Relaxed structures from a DFT study of these cases:
- F on N's site with added H near the interface of Al2O3 on GaN(0001)
- F on N's site near the interface of Al2O3 on GaN(0001)

They can include metastable forms and reference structures, such as a clean host or a free molecule. Learned potentials proposed many of the starting structures, and made any amorphous part.

A periodic cell (Al52FGa75H5N74O79, net moment 1 μB), relaxed in HSE06:
286
Lattice="11.4785 0 0 -0.4415 11.47 0 -0.3313 -0.3754 23.6772" pbc="T T T"
N 7.873 5.498 0.022
N 0.799 10.103 0.015
N 8.748 2.463 0.101
N 2.535 4.006 0.06
N 10.957 4.787 0.101
N 4.777 6.259 0.117
N 6.971 8.562 0.134
N 3.924 9.397 0.141
N 6.551 0.189 0.217
N 0.345 1.694 0.189
N 1.697 7.071 0.243
N 10.044 7.837 0.268
N 9.166 10.895 0.272
Ga 5.166 1.492 0.664
Ga 2.166 2.2 0.699
Ga 7.36 3.741 0.66
Ga 4.32 4.476 0.727
Ga 6.573 6.754 0.745
Ga 3.54 7.596 0.716
Ga 2.553 10.636 0.723
Ga 8.31 0.739 0.84
Ga 10.48 3.011 0.758
Ga 1.226 5.228 0.755
Ga 9.584 6.006 0.783
Ga 0.33 8.383 0.78
Ga 5.685 9.847 0.8
Ga 10.973 11.347 0.794
Ga 8.689 9.092 0.869
N 3.518 7.594 2.642
N 5.185 1.452 2.655
N 2.115 2.22 2.676
N 10.508 2.976 2.711
N 7.395 3.733 2.663
N 4.304 4.505 2.699
N 1.23 5.276 2.724
N 9.622 6.017 2.738
N 6.552 6.795 2.708
N 0.353 8.34 2.732
N 5.671 9.874 2.737
N 2.543 10.626 2.698
N 10.966 11.372 2.74
N 8.3 0.698 2.765
N 8.735 9.097 2.793
Ga 1.737 7.078 3.041
Ga 3.433 0.946 3.337
Ga 5.637 3.225 3.325
Ga 7.848 5.498 3.346
Ga 4.789 6.281 3.318
Ga 3.897 9.382 3.337
Ga 6.518 0.203 3.355
Ga 0.357 1.7 3.357
Ga 8.727 2.49 3.361
Ga 2.55 3.994 3.364
Ga 10.937 4.748 3.38
Ga 10.056 7.801 3.373
Ga 6.965 8.578 3.386
Ga 0.805 10.108 3.403
Ga 9.185 10.889 3.393
F 2.151 7.407 4.884
N 6.525 0.212 5.306
N 3.409 0.943 5.302
N 0.345 1.677 5.321
N 8.715 2.46 5.318
N 5.617 3.237 5.29
N 2.497 4.041 5.337
N 10.881 4.687 5.33
N 7.85 5.504 5.301
N 4.795 6.289 5.286
N 10.007 7.803 5.326
N 6.955 8.594 5.335
N 3.921 9.423 5.301
N 9.185 10.88 5.345
N 0.783 10.046 5.36
Ga 5.176 1.457 5.949
Ga 4.297 4.514 5.938
Ga 6.569 6.789 5.947
Ga 11.391 -0.095 6.002
Ga 8.287 0.684 5.966
Ga 2.095 2.204 5.984
Ga 10.47 2.914 5.986
Ga 7.389 3.732 5.95
Ga 9.599 6.005 5.972
Ga 3.705 7.671 5.991
Ga 8.714 9.103 5.976
Ga 5.672 9.921 5.96
Ga 2.542 10.629 5.982
Ga 1.09 5.117 6.126
H 0.752 6.731 6.101
Ga 0.189 8.357 6.1
N 8.284 0.662 7.919
N 5.167 1.449 7.897
N 2.09 2.192 7.945
N 10.502 2.939 7.95
N 7.405 3.737 7.902
N 4.3 4.509 7.88
N 9.603 6.015 7.925
N 6.529 6.812 7.893
N 3.402 7.567 7.874
N 8.753 9.086 7.928
N 5.622 9.88 7.908
N 2.523 10.624 7.929
N -0.081 -0.099 7.958
N 0.32 8.334 8.015
N 1.201 5.204 8.061
Ga 5.629 3.231 8.509
Ga 4.762 6.287 8.504
Ga 6.966 8.616 8.524
Ga 6.503 0.203 8.564
Ga 3.418 0.927 8.593
Ga 0.34 1.666 8.645
Ga 8.722 2.443 8.55
Ga 2.58 3.948 8.593
Ga 10.866 4.724 8.632
Ga 7.832 5.523 8.566
Ga 1.649 7.038 8.586
Ga 10.032 7.779 8.627
Ga 3.852 9.371 8.555
Ga 9.186 10.876 8.588
Ga 0.785 10.102 8.654
N 5.626 3.255 10.435
N 4.773 6.319 10.419
N 6.478 0.246 10.509
N 3.394 0.921 10.55
N 8.732 2.451 10.486
N 2.603 3.965 10.542
N 7.804 5.532 10.528
N 6.981 8.666 10.454
N 3.844 9.369 10.487
N 9.212 10.882 10.535
N 0.339 1.633 10.643
N 10.857 4.737 10.592
N 1.691 7.024 10.568
N 10.055 7.747 10.569
N 0.799 10.02 10.607
Ga 1.216 5.207 11.017
Ga 7.385 3.716 11.059
Ga 4.377 4.553 11.09
Ga 6.505 6.872 11.078
Ga 3.48 7.582 11.098
Ga 8.763 9.111 11.109
Ga 5.624 9.921 11.067
Ga 8.272 0.668 11.177
Ga 5.141 1.523 11.175
Ga 2.118 2.204 11.228
Ga 10.463 2.918 11.166
Ga 2.535 10.613 11.226
Ga 9.519 6.015 11.3
Ga 0.332 8.233 11.268
Ga -0.518 11.271 11.315
H 8.306 0.628 12.717
O 6.584 7.395 12.84
O 4.792 1.947 12.945
O 7.311 3.373 12.882
O 4.771 4.783 12.931
O 1.095 5.029 12.85
O 3.882 7.505 12.895
O 9.071 8.968 12.937
O 5.326 9.992 12.882
O 1.829 2.454 13.066
O 10.387 3 13.1
O -0.252 10.711 13.11
O 2.556 10.842 13.111
O 9.019 6.138 13.154
O 0.222 7.854 13.178
Al 8.138 7.679 13.675
Al 5.598 3.31 13.751
Al 0.502 3.59 13.8
Al 5.295 8.381 13.812
Al 8.714 2.907 13.897
Al 4.028 6.072 13.928
Al 0.833 6.378 13.949
Al 4.166 10.887 13.946
Al 10.569 9.207 14.079
Al 1.126 11.147 14.317
Al 2.831 2.409 14.548
O 8.646 1.334 14.756
O -0.299 5.239 14.833
O 2.426 6.202 14.768
Al 9.33 5.744 14.928
O 6.965 8.624 14.861
O 5.523 0.473 15.011
O 4.114 3.599 15.008
O 4.252 9.418 14.98
O 5.084 6.865 15.066
O 9.639 7.63 15.115
O 0.411 0.792 15.179
O 3.032 0.758 15.239
O 6.648 2.981 15.232
O 8.965 4.025 15.191
O 0.709 9.636 15.243
O 9.444 10.251 15.226
Al 10.139 0.507 15.369
O 1.344 3.156 15.373
Al 7.015 1.174 15.588
O 7.524 5.947 15.675
Al 7.964 9.642 15.944
Al 6.5 7.327 16.131
Al 7.458 4.225 16.298
Al 4.493 0.844 16.5
Al 2.419 6.49 16.515
O 7.251 11.096 16.549
Al 0.616 1.974 16.638
Al -0.165 5.061 16.63
Al 4.35 3.962 16.735
Al 4.066 9.156 16.666
O 10.322 1.443 16.841
O 0.748 6.481 16.91
O 2.579 8.217 16.852
Al 0.974 9.107 16.893
O 9.729 5.828 16.965
Al 9.615 7.613 17.027
O 7.968 8.281 17.089
O 6.143 1.435 17.202
O 3.814 2.37 17.289
O 5.922 4.522 17.382
O 3.24 5.222 17.422
O 5.322 8.054 17.355
O 10.77 8.898 17.44
O -0.027 3.554 17.512
O 3.974 10.753 17.457
O 8.505 3.823 17.777
Al 9.563 2.465 18.026
Al 7.149 0.369 18.069
O 1.493 1.405 18.123
O 1.553 9.864 18.471
Al 9.065 5.36 18.696
O 8.494 1.189 18.75
Al 3.306 2.331 18.977
O 9.701 7.22 19.003
Al 5.071 7.687 19.07
Al 10.274 9.312 19.118
Al 1.531 -0.011 19.203
Al 5.896 4.642 19.21
O 5.908 10.799 19.241
O 2.134 3.682 19.348
Al 4.09 10.666 19.347
O -0.63 11.025 19.314
Al 0.311 3.464 19.379
Al 2.928 5.325 19.367
O 4.65 6.021 19.436
O 3.746 8.823 19.428
O 8.684 10.128 19.352
O 10.557 2.2 19.503
O 10.709 4.959 19.457
O 1.677 6.651 19.457
O 3.389 0.612 19.585
Al 1.941 8.454 19.641
Al 9.859 0.505 19.673
O 4.808 3.277 19.669
O 7.542 5.214 19.7
Al -0.192 6.669 19.806
O 6.501 8.107 19.932
Al 7.115 9.698 19.86
O 0.116 8.506 20.074
O 1.584 -0.27 21.128
O 6.737 2.09 21.338
O 0.54 3.623 21.302
O 3.048 5.136 21.288
O 3.983 10.645 21.301
O 9.32 0.633 21.405
O 3.408 2.287 21.536
Al 5.246 2.94 21.55
O 5.82 4.767 21.502
O 10.788 6.324 21.549
O 2.042 8.666 21.456
O 8.965 3.858 21.57
Al 7.612 5.132 21.639
O 7.246 9.764 21.628
Al 3.165 0.465 21.667
O 8.021 6.923 21.713
O 4.835 7.651 21.724
O 10.029 9.267 21.727
Al 0.478 9.605 21.746
Al 2.241 3.643 21.845
Al 8.349 2.136 21.891
Al 10.608 4.521 21.889
Al 4.495 5.896 21.931
Al 6.637 8.075 21.877
Al 3.674 9.024 21.966
Al 9.627 7.53 22.119
Al 8.769 10.482 22.131
H -0.004 1.294 22.847
H 6.255 -0.208 22.875
H 1.34 6.713 22.9
N 3.098 0.521 23.642
N 5.265 2.871 23.637
